Simulation summary

With hybrid DFT (HSE06), we obtain for a single In vacancy near where Al2O3 meets the As-terminated (001) face of In0.5Ga0.5As (depth 8.4 Å in In0.5Ga0.5As from interface 2, the lower (001) In0.5Ga0.5As face, As-terminated, in contact with Al2O3, bonded to 4 As) (remark: one site in one model; this method missed its lab check) an isotropic As-75 hyperfine coupling of the atom with the most spin (charge state -2) of 460.0 MHz.